crystal & symmetry & case & observed & method & remark & surface energy γ [J m-2] \\
\hline
ScAg2 & I4/mmm & (100) surface, 7.1 Å film & - & GGA-PBEsol & doubtful: it includes the strain energy of another functional's geometry & 1.60 \\
(001) SnNiCu2 surface & #63 & 4.3 Å film & - & r²SCAN & doubtful: it includes the strain energy of another functional's geometry & 1.17 \\
W (tungsten) & - & (110) slab, 15.6 Å film & W (Im-3m): mean surface energy = 2.9 J/m² (crystal-vapour) & spline MEAM (force field) & - & 2.92 \\
Na4H3F & P4/mmm & (110) surface, 7.1 Å film & - & PET-OMat-S (machine-learned potential) & - & 0.21 \\
(010) Hg2CdTe3 surface & #44 & 13.8 Å film & - & GGA-PBEsol & doubtful: the reference from which the result counts may be unsound & 0.18 \\
(100) MoGeSi surface & #107 & 9.8 Å film & - & PET-MAD-S 1.6 (machine-learned potential) & - & 2.39 \\
(11-20) Al3CuPt surface & #156 & 4.2 Å film & - & LDA & doubtful: it includes the strain energy of another functional's geometry & 1.64 \\
(0001) Mo3NaSe3 surface & #176 & 11.3 Å film & - & GGA-PBE & - & 0.88 \\
TlPbI3 & Cmcm & (110) surface, 13.1 Å film & - & r²SCAN & - & 0.18 \\
(110) TaMgN2 surface & #123 & 10.9 Å film & - & PET-OMAD-S (machine-learned potential) & - & 1.19 \\
(11-20) AlGaAsSb surface & #160 & 8.3 Å film & - & MACE-MPA-0 (machine-learned potential) & - & 0.48 \\
(100) Tl2Ag2AsCl surface & #31 & 6.9 Å film & - & GGA-PBEsol & doubtful: it includes the strain energy of another functional's geometry & 0.32 \\
(100) theta-alumina surface & - & 11.6 Å film & Al2O3 (phase not stated): mean surface energy = 0.9 J/m² & MACE-MPA-0 (machine-learned potential) & - & 0.63 \\
(11-20) wurtzite aluminum arsenide surface & - & 4.0 Å film & - & GGA-PBEsol & doubtful: it includes the strain energy of another functional's geometry & 0.64 \\
PdSn4 & Ccce & (110) surface, 8.6 Å film & - & r²SCAN & doubtful: it includes the strain energy of another functional's geometry & 0.53 \\
(100) monoclinic GaInO3 surface & #12 & 12.7 Å film & - & GGA-PBEsol & - & 0.51 \\
LuNi2B2C & I4/mmm & (100) surface, 6.9 Å film & - & GGA-PBE & doubtful: it includes the strain energy of another functional's geometry & 2.44 \\
(010) ordered W0.75Mo0.25 surface & #65 & 8.9 Å film & - & r²SCAN & doubtful: it includes the strain energy of another functional's geometry & 3.35 \\
(110) AlNi2Ti surface & #225 & 6.3 Å film & - & EAM (force field) & - & 1.42 \\
GaSb & I-4m2 & (100) surface, 13.6 Å film & - & r2SCAN+D3(BJ) & doubtful: it includes the strain energy of another functional's geometry & 0.60 \\
(11-20) NbTiC2 surface & #166 & 7.7 Å film & - & GGA-PBE & doubtful: it includes the strain energy of another functional's geometry & 3.39 \\
Mo (molybdenum) & - & (110) slab, 4.5 Å film & Mo (bcc, Im-3m): mean surface energy = 2.2 J/m² & PW91 & doubtful: it includes the strain energy of another functional's geometry & 2.77 \\
LiFeP & P4/nmm & (100) surface, 7.3 Å film & - & GGA-PBEsol & doubtful & 1.87 \\
chalcopyrite MgSiAs2 & I-42d & (110) surface, 4.2 Å film & - & GGA-PBE & - & 0.52 \\